We ran transition-state theory on ωB97M(2)//PBE0-D3(BJ) on the gas-phase reaction SiF3(OiPr) → SiHF3 + Me2CO (remark: not checked against measurements) and found that its log10 k∞ (s⁻¹) at 200 °C is -19.6, its log10 k∞ (s⁻¹) at 300 °C is -13.9 and its log10 k∞ (s⁻¹) at 400 °C is -9.9. We ran transition-state theory on ωB97M-V//PBE0-D3(BJ) on the gas-phase reaction SnMe3(NHiPr) → SnHMe3 + HN=CMe2 (remark: not checked against measurements) and found that its log10 k∞ (s⁻¹) at 200 °C is -13.3, its log10 k∞ (s⁻¹) at 300 °C is -8.6 and its log10 k∞ (s⁻¹) at 400 °C is -5.3. When the gas-phase reaction Hf(NHMe)(NMe2)3 → HfH(NMe2)3 + HN=CH2 is calculated with transition-state theory on ωB97M-V//PBE0-D3(BJ) (remark: not checked against measurements; the saddle lies below the separated products), the log10 k∞ (s⁻¹) at 200 °C is -7.3, the log10 k∞ (s⁻¹) at 300 °C is -3.8 and the log10 k∞ (s⁻¹) at 400 °C is -1.3. We ran transition-state theory on ωB97M-V on the gas-phase reaction BiH2(vinyl) → BiH3 + C2H2 (remark: not checked against measurements; a lower saddle may have been missed) and found that its log10 k∞ (s⁻¹) at 200 °C is -18.4, its log10 k∞ (s⁻¹) at 300 °C is -12.7 and its log10 k∞ (s⁻¹) at 400 °C is -8.7. When the gas-phase reaction SiHMe3 → SiMe2 + CH4 is calculated with transition-state theory on r2SCAN-D4//PBE0-D3(BJ) (remark: not checked against measurements), the log10 k∞ (s⁻¹) at 200 °C is -19.4, the log10 k∞ (s⁻¹) at 300 °C is -13.6 and the log10 k∞ (s⁻¹) at 400 °C is -9.5. We ran transition-state theory on CCSD(T)//PBE0-D3(BJ) on the gas-phase reaction BH2(NH2) → BH + NH3 (remark: not checked against measurements; the saddle lies below the separated products) and found that its log10 k∞ (s⁻¹) at 200 °C is -36.4, its log10 k∞ (s⁻¹) at 300 °C is -27.6 and its log10 k∞ (s⁻¹) at 400 °C is -21.4. We ran transition-state theory on r2SCAN-D4//PBE0-D3(BJ) on the gas-phase reaction Hf(OMe)3(OtBu) → Hf(OH)(OMe)3 + Me2C=CH2 (remark: not checked against measurements) and found that its log10 k∞ (s⁻¹) at 200 °C is -12.0, its log10 k∞ (s⁻¹) at 300 °C is -7.5 and its log10 k∞ (s⁻¹) at 400 °C is -4.3. When the gas-phase reaction Ti(iPr)(NMe2)3 → TiH(NMe2)3 + propene is calculated with transition-state theory on CCSD(T)//PBE0-D3(BJ) (remark: not checked against measurements), the log10 k∞ (s⁻¹) at 200 °C is -3.7, the log10 k∞ (s⁻¹) at 300 °C is -0.8 and the log10 k∞ (s⁻¹) at 400 °C is 1.2.